* monoclinic Y4Cu2Cd3 (P2/m, no. 10): r²SCAN clean-limit London penetration depth (r2SCAN, with any spin-orbit correction) 70 nm, intrinsic coherence length ξ0 406 nm, λ × mean-squared phonon energy from r2SCAN (SOC correction included, if any) 73 meV², logarithmic average phonon frequency ω_log in r2SCAN, including any spin-orbit correction 9.4 meV
* orthorhombic Sc3ZrC3O (Pmmm, no. 47): r²SCAN clean-limit London penetration depth (r2SCAN, with any spin-orbit correction) 55 nm, coherence length ξ of the defect-free superconductor from r2SCAN, with any correction for spin-orbit interaction 2047 nm, λ × mean-squared phonon energy from r2SCAN (SOC correction included, if any) 845 meV², ωln 42.7 meV
* tetragonal TiNb4O5 (P4/mmm, no. 123), spin-orbit: if heavy: r²SCAN clean-limit London penetration depth (r2SCAN, with any spin-orbit correction) 67 nm, coherence length ξ of the defect-free superconductor from r2SCAN, with any correction for spin-orbit interaction 453 nm, superconducting gap variation across the Fermi surface (r2SCAN, SOC-corrected where applicable) 106 %, λ × mean-squared phonon energy from r2SCAN (SOC correction included, if any) 414 meV²
* rhombohedral trinickel carbide: r²SCAN clean-limit London penetration depth (r2SCAN, with any spin-orbit correction) 62 nm, coherence length ξ of the defect-free superconductor from r2SCAN, with any correction for spin-orbit interaction 1847 nm, λ × mean-squared phonon energy from r2SCAN (SOC correction included, if any) 339 meV², logarithmic average phonon frequency ω_log in r2SCAN, including any spin-orbit correction 20.3 meV, depairing current density Jd of the defect-free crystal 1 MA/cm²